{"formula": "TlMnFeS3", "sg": "P-1", "xc": "r2SCAN meta-GGA", "E_form [eV atom⁻¹]": -0.70}
{"formula": "ScPd2Ge", "sg": "Cmcm", "xc": "r2SCAN meta-GGA", "per-atom electron population of the occupied Sc(3d) states": 1.7, "normalized first moment of the occupied Sc 3d projected density of states about EF [eV]": -2.26, "per-atom electron population of the occupied Pd(4d) states": 9.3, "normalized first moment of the occupied Pd 4d projected density of states about EF [eV]": -3.61, "per-atom electron population of the occupied Ge(4s) states": 1.4, "normalized first moment of the occupied Ge 4s projected density of states about EF [eV]": -9.28}